DFT results

r2SCAN run on 4H-SiC, substitutional germanium impurity at the carbon site, 4H polytype, hexagonal (h) C site, neutral finished: displacement of Ge from the lattice site = 0.00 Å